Simulation summary

Q: What does ωB97M-V//ωB97X-D3(BJ) give for gaseous Ni(MeCp) (name: (methylcyclopentadienyl)nickel)?
A: The Ni 3d share of the orbital emptied by vertical ionization is 68 %, the C 2p share of the orbital emptied by vertical ionization is 28 % and the root-mean-square radius of the orbital emptied by vertical ionization is 1.4 Å.

Task: estimate the ωB97M-V//ωB97X-D3(BJ) result for gaseous NiCp(allyl) (name: (allyl)(cyclopentadienyl)nickel).
Answer: Ni 3d share of the orbital emptied by vertical ionization 61 %, C 2p share of the orbital emptied by vertical ionization 35 % and root-mean-square radius of the orbital emptied by vertical ionization 1.5 Å

Task: estimate the ωB97M-V//ωB97X-D3(BJ) result for gaseous Ni(MeCp)(allyl) (name: (allyl)(methylcyclopentadienyl)nickel).
Answer: Ni 3d share of the orbital emptied by vertical ionization 61 %, C 2p share of the orbital emptied by vertical ionization 35 % and root-mean-square radius of the orbital emptied by vertical ionization 1.5 Å

Task: estimate the ωB97M-V//ωB97X-D3(BJ) result for gaseous Ni(CO)3(PF3) (name: tricarbonyl(trifluorophosphine)nickel).
Answer: Ni 3d share of the orbital emptied by vertical ionization 68 %, C 2p share of the orbital emptied by vertical ionization 10 %, O 2p share of the orbital emptied by vertical ionization 7 %, P 3s share of the orbital emptied by vertical ionization 5 % and root-mean-square radius of the orbital emptied by vertical ionization 1.4 Å

Q: What does ωB97M-V//ωB97X-D3(BJ) give for gaseous Ni(dmamp) (name: (1-dimethylamino-2-methyl-2-propoxo)nickel)?
A: The Ni 3d share of the orbital emptied by vertical ionization is 75 %, the O 2p share of the orbital emptied by vertical ionization is 19 % and the root-mean-square radius of the orbital emptied by vertical ionization is 1.2 Å.

Task: estimate the ωB97M-V//ωB97X-D3(BJ) result for gaseous Ni(CO)(N2) (name: carbonyl(dinitrogen)nickel).
Answer: Ni 3d share of the orbital emptied by vertical ionization 71 %, Ni 4s share of the orbital emptied by vertical ionization 27 % and root-mean-square radius of the orbital emptied by vertical ionization 1.1 Å

Task: estimate the ωB97M-V//ωB97X-D3(BJ) result for gaseous NiBr (name: nickel monobromide).
Answer: Ni 3d share of the orbital emptied by vertical ionization 55 %, Br 4p share of the orbital emptied by vertical ionization 44 % and root-mean-square radius of the orbital emptied by vertical ionization 1.5 Å

Q: What does ωB97M-V//ωB97X-D3(BJ) give for gaseous Ni(O2CH)2 (name: bis(formato)nickel) (remark: a ground state's spin is unsure)?
A: The Ni 3d share of the orbital emptied by vertical ionization is 92 %, the O 2p share of the orbital emptied by vertical ionization is 8 % and the root-mean-square radius of the orbital emptied by vertical ionization is 0.9 Å.